First-principles data

At the r2SCAN+rVV10 level, H2O adsorbed on a full inhibitor layer of hexafluoroacetylacetone (enol) (bound by Hhfac + NH2* → C5HO2F6* + NH3; 1.7 per nm²) on amorphous Si3N4 with 4.3 NH2 and 4.3 NH per nm² (1.16 nm² cell) (remark: one patch of a glass that a learned potential made; the slab has a lower form) shows a change in the cell's dipole moment on adsorption (positive if its positive end points outward) of 0.04 e Å, a zero-point correction to the adsorption energy of 0.08 eV and a harmonic entropy of adsorption (250 °C, 1 bar) of -126 J/(mol K).